Calculated properties

SCAN run on HfTiGe2Si2 (space group F222) finished: calculated band gap Eg = 0.0 eV
GGA-PBEsol run on ZrS2 (space group P2_1/c), (010) slab, 9.5 Å thick film finished: calculated band gap Eg = 0.8 eV [lab value: bulk ZrS2 (phase not stated): band gap = 1.7 eV (bulk)]